Simulation summary

With scalar-relativistic PBE0, we obtain for a neutral N atom interacting with a neutral Cr atom in vacuum (vs. E_cm, classical scattering on the repulsive part of V(r), lowest state found) (remark: not checked against measurements) an elastic momentum-transfer cross section Q_m at 100 eV of 1.87 Å², an elastic momentum-transfer cross section Q_m at 300 eV of 1.13 Å², an elastic momentum-transfer cross section Q_m at 1000 eV of 0.534 Å² and an elastic momentum-transfer cross section Q_m at 3000 eV of 0.219 Å².